InCl₂(AsH₃) + Cl⁻ channel of DEA to gaseous InCl₃(AsH₃)
functional: ωB97M-V//ωB97X-D3(BJ)
remark: not checked against measurements
thermodynamic energy threshold E_thr at 0 K: 0.32 eV

gas-phase dissociative electron attachment e⁻ + Mo(EtCp) → Mo + EtCp⁻
functional: PBE0-D3(BJ)//ωB97X-D3(BJ)
remark: not checked against measurements
thermodynamic energy threshold E_thr at 0 K: 0.50 eV

WOF + O⁻ channel of DEA to gaseous WO₂F
functional: PBE0-D3(BJ)//ωB97X-D3(BJ)
remark: not checked against measurements
thermodynamic energy threshold E_thr at 0 K: 5.60 eV

gas-phase dissociative ionization e⁻ + GeCl2(NMe2)2 → GeCl(NMe2)2 + Cl⁺ + 2 e⁻
functional: r²SCAN-D4//ωB97X-D3(BJ)
remark: not checked against measurements
thermodynamic energy threshold E_thr at 0 K: 16.94 eV

PbBr(g) + e⁻ → Pb(g) + Br⁻(g)
functional: CCSD(T)//ωB97X-D3(BJ)
remark: not checked against measurements; an atom's spin-orbit lowering may be too small
thermodynamic energy threshold E_thr at 0 K: -0.50 eV

gas-phase dissociative ionization e⁻ + ZnHMe → ZnMe + H⁺ + 2 e⁻
functional: CCSD(T)//ωB97X-D3(BJ)
remark: not checked against measurements
thermodynamic energy threshold E_thr at 0 K: 17.01 eV

fragmentation of gaseous HfCl₃(OH) into HfCl₃ and OH⁻ upon electron capture
functional: ωB97M-V//ωB97X-D3(BJ)
remark: not checked against measurements
thermodynamic energy threshold E_thr at 0 K: 4.08 eV

gas-phase dissociative electron attachment e⁻ + W(NtBu)(NMe2) → W(NMe2)⁻ + NtBu
functional: B2GP-PLYP-D3(BJ)//ωB97X-D3(BJ)
remark: not checked against measurements; a ground state's spin is unsure
thermodynamic energy threshold E_thr at 0 K: 5.29 eV

gas-phase ion-pair formation e⁻ + Ga(allyl)Me → Ga(allyl)⁺ + CH3⁻ + e⁻
functional: PBE0-D3(BJ)//ωB97X-D3(BJ)
remark: not checked against measurements
thermodynamic energy threshold E_thr at 0 K: 8.49 eV

the gas-phase dissociative ionization e⁻ + RuO2H2 → Ru(O)H2⁺ (rearranged) + O + 2 e⁻
functional: ωB97M-V//ωB97X-D3(BJ)
remark: not checked against measurements; unsure, as CCSD(T) disagrees
thermodynamic energy threshold E_thr at 0 K: 12.93 eV

electron-impact fragmentation of ScCl₂ gas into the cation ScCl⁺ and the atomic anion Cl⁻
functional: PBE0-D3(BJ)//ωB97X-D3(BJ)
remark: not checked against measurements
thermodynamic energy threshold E_thr at 0 K: 7.87 eV

gas-phase dissociative electron attachment e⁻ + ZnMe(SiH3) → ZnMe + SiH3⁻
functional: B2GP-PLYP-D3(BJ)//ωB97X-D3(BJ)
remark: not checked against measurements
thermodynamic energy threshold E_thr at 0 K: 1.68 eV